Computed values

Task: estimate the r2SCAN+D3(BJ) result for the point defect V_Na^0 in Na2FrSbS4 [I-42m] (32-atom cell, from the pure elements).
Answer: formation energy E_f 4.0 eV

Q: What does GGA-PBEsol give for the point defect V_O^0 (site 2 of 3) in huntite-type Fe3LaB4O12 (40-atom cell, from the pure elements) (remark: not the ground state)?
A: The formation energy E_f is 3.6 eV.

Q: What does GGA-PBEsol give for the point defect V_Sr^0 in intermetallic SrAgIn2Sn [I4mm] (25-atom cell, from the pure elements)?
A: The formation energy E_f is 2.8 eV.

Task: estimate the GGA-PBEsol result for a neutral Co vacancy in MnFe6Co [I4/mmm] (32-atom cell, from the pure elements).
Answer: formation energy E_f 2.4 eV

Task: estimate the PET-MAD-S 1.6 (machine-learned potential) result for the point defect V_Rh^0 in lanthanum rhodium carbide (LaRhC2) [P4_1] (32-atom cell, from the pure elements).
Answer: formation energy E_f 1.8 eV

Q: What does MACE-MPA-0 (machine-learned potential) give for the point defect V_In^0 (site 1 of 6) in AlIn6As4Sb3 [R3m] (42-atom cell, from the pure elements)?
A: The formation energy E_f is 1.2 eV.

Task: estimate the r²SCAN result for a neutral Sb vacancy in Ca4GaSb [P4/mmm] (24-atom cell, from the pure elements).
Answer: formation energy E_f 4.2 eV

Q: What does r²SCAN give for the point defect Li_i^0 in cubic strontium titanium oxide (40-atom cell, from the pure elements) (remark: doubtful: the cell's symmetry or starting geometry may have kept it from a lower structure)?
A: The formation energy E_f is 0.9 eV.

Task: estimate the r²SCAN result for the point defect V_Zn^0 in intermetallic IrZnGa [P-62m] (27-atom cell, from the pure elements).
Answer: formation energy E_f 1.4 eV

Task: estimate the HSE result for the point defect In_Zn^0 in scandium indium zinc selenide (ScInZnSe3) [Cmcm] (36-atom cell, from the pure elements) (remark: doubtful: it includes the strain energy of another functional's geometry).
Answer: formation energy E_f 2.0 eV

Q: What does optB88-vdW give for the point defect V_Ti^0 (14-fold site) in intermetallic ScTi4Rh5 [P4/mmm] (40-atom cell, from the pure elements) (remark: doubtful: it includes the strain energy of another functional's geometry)?
A: The formation energy E_f is 1.5 eV.

Task: estimate the GGA-PBEsol result for the point defect V_Zn^0 (next to 1 Y, 6 Zn and 7 Zr) in intermetallic YZr5Zn6 [Immm] (24-atom cell, from the pure elements).
Answer: formation energy E_f 1.7 eV